DFT results

| crystal | space group | method | result |
|---|---|---|---|
| Pt₂AgS₃ | P6₃mc, no. 186 | r2SCAN+rVV10 | enthalpy of formation -0.4 eV/atom |
| NbO₄Cl | P1, no. 1 | r2SCAN+rVV10 | density ρ 3.60 g/cc; cohesive energy 4.78 eV/atom |